Computed values

Crystal  Case  Theory  Remark  Result
Zn at the Σ13 (510) symmetric tilt grain boundary about [001] in bcc Mo  area per solute atom of 0.76 nm²  PBEsol  only its sign in r2SCAN was checked against measurements  Rice-Wang change in the work of separation per solute atom (negative if embrittling) (solute left where the cleavage finds it) -1.16 eV
Mn occupying Al sites at the coincidence-lattice interface of RuAl(110) against Ti-terminated TiN(111)  area per solute 1.64 nm², supercell with 13:21 surface cells, rotation angle 11.3°, in-plane strains in TiN of 1.7% and -1.2%  r2SCAN  this method missed its lab check; an idealized interface, with no sites tried inside the TiN; the conductor would break within itself first  Rice-Wang change in the work of separation per solute atom (negative if embrittling) (solute on the RuAl fracture surface) -0.03 eV; change in the work of separation per area (solute on the RuAl fracture surface) 0.00 J/m²
Ti at the Σ3 (111)[1-10] symmetric tilt grain boundary in fcc Ir  one solute atom per 0.77 nm²  RPBE  only its sign in r2SCAN was checked against measurements  Rice-Wang change in the work of separation per solute atom (negative if embrittling) (solute at its most stable site on either fracture surface) -0.31 eV
P at the Σ5 (001) twist GB in fcc Cu  area per solute atom of 0.64 nm²  RPBE  only its sign in r2SCAN was checked against measurements  Rice-Wang change in the work of separation per solute atom (negative if embrittling) (solute left where the cleavage finds it) -0.33 eV
Si at the Cu(111)/α-quartz SiO2(0001) coincidence interface with O-terminated SiO2  area per solute 0.66 nm², supercell with 4:1 surface cells, rotation angle 0°, in-plane strains in SiO2 of 2.8% and 2.8%  RPBE  the same calculation in r2SCAN missed its lab check; an idealized interface, with no sites tried inside the SiO2; the conductor would break within itself first; the bare oxygen-rich face may have a lower form  Rice-Wang change in the work of separation per solute atom (negative if embrittling) (solute on the Cu fracture surface) 1.35 eV
W at the coincidence interface of Ir(111) with Ti-terminated TiN(111)  one solute atom per 1.02 nm², matched at 16:13 surface cells, rotated by 13.9°, TiN strained by 0.8% and 0.8%  r2SCAN  this method missed its lab check; an idealized interface, with no sites tried inside the TiN; the conductor would break within itself first  Rice-Wang change in the work of separation per solute atom (negative if embrittling) (solute on the TiN fracture surface) 3.98 eV; change in the work of separation per area (solute on the TiN fracture surface) 0.62 J/m²
Σ3 (112)[1-10] symmetric tilt CSL boundary in CsCl-type IrAl with Al substituted by W  area per solute atom of 0.88 nm²  RPBE  not checked against measurements  Rice-Wang change in the work of separation per solute atom (negative if embrittling) (solute at its most stable site on either fracture surface) -1.01 eV
interstitial N solute at the symmetric tilt grain boundary of C11b MoSi2 with boundary plane (103) and tilt axis [010]  area per solute atom of 0.99 nm²  PBEsol  not checked against measurements  Rice-Wang change in the work of separation per solute atom (negative if embrittling) (solute at its most stable site on either fracture surface) -2.72 eV
interfacial Al in the Ir(111)/Si3N4(0001) coincidence interface (beta polymorph of Si3N4)  area per solute 1.60 nm², supercell with 25:3 surface cells, rotation angle 30°, in-plane strains in Si3N4 of 3.2% and 3.2%  PBEsol  the same calculation in r2SCAN missed its lab check; an idealized interface, with no sites tried inside the Si3N4  Rice-Wang change in the work of separation per solute atom (negative if embrittling) (solute on the Ir fracture surface) 0.18 eV
carbon at the coincidence-lattice interface of ruthenium (0001) with the titanium-terminated (111) face of TiN  area per solute 1.01 nm², supercell with 16:13 surface cells, rotation angle 13.9°, in-plane strains in TiN of 0.3% and 0.3%  PBEsol  the same calculation in r2SCAN missed its lab check; an idealized interface, with no sites tried inside the TiN; the conductor would break within itself first  Rice-Wang change in the work of separation per solute atom (negative if embrittling) (solute on the Ru fracture surface) 0.38 eV
Co at the symmetric [1-210] tilt grain boundary with (10-11) boundary plane in hcp Ru  area per solute atom of 0.66 nm²  RPBE  only its sign in r2SCAN was checked against measurements  Rice-Wang change in the work of separation per solute atom (negative if embrittling) (solute at its most stable site on either fracture surface) 0.04 eV
ruthenium at the coincidence-lattice interface of rhodium (111) with the titanium-terminated (111) face of TiN  area per solute 1.00 nm², supercell with 16:13 surface cells, rotation angle 13.9°, in-plane strains in TiN of -0.4% and -0.4%  r2SCAN  this method missed its lab check; an idealized interface, with no sites tried inside the TiN; the conductor would break within itself first  Rice-Wang change in the work of separation per solute atom (negative if embrittling) (solute on the Rh fracture surface) -0.21 eV; change in the work of separation per area (solute on the Rh fracture surface) -0.03 J/m²
Bi at the Cu/TaN coincidence phase boundary, (111) plane of Cu against the Ta-terminated (0001) plane of WC-type TaN  area per solute 0.66 nm², supercell with 4:3 surface cells, rotation angle 30°, in-plane strains in TaN of -0.6% and -0.6%  RPBE  the same calculation in r2SCAN missed its lab check; an idealized interface, with no sites tried inside the TaN; the conductor would break within itself first  Rice-Wang change in the work of separation per solute atom (negative if embrittling) (solute on the Cu fracture surface) -1.97 eV
S substituting for Al at the coincidence interface of NiAl(110) with bcc Ta(110)  one solute atom per 0.70 nm², matched at 2:3 surface cells, rotated by 0°, Ta strained by 0.1% and 0.1%  r2SCAN  this method missed its lab check; an idealized interface, with no sites tried inside the Ta; the conductor would break within itself first  Rice-Wang change in the work of separation per solute atom (negative if embrittling) (solute on the NiAl fracture surface) -0.43 eV; change in the work of separation per area (solute on the NiAl fracture surface) -0.10 J/m²
Si at the coincidence interface of Cu(111) with N-terminated TiN(111)  one solute atom per 0.66 nm², matched at 4:3 surface cells, rotated by 30°, TiN strained by -2.4% and -2.4%  PBEsol  the same calculation in r2SCAN missed its lab check; an idealized interface, with no sites tried inside the TiN  Rice-Wang change in the work of separation per solute atom (negative if embrittling) (solute on the Cu fracture surface) -0.03 eV
interstitial F at the tetragonal MoSi2(110)/Si-terminated 3C-SiC(111) coincidence interface  area per solute 0.71 nm², supercell with 4:9 surface cells, rotation angle 0.1°, in-plane strains in SiC of -2% and -2.3%  PBEsol  the same calculation in r2SCAN missed its lab check; an idealized interface, with no sites tried inside the SiC; includes a transfer of charge that parted faces wouldn't have  Rice-Wang change in the work of separation per solute atom (negative if embrittling) (solute on the SiC fracture surface) -3.53 eV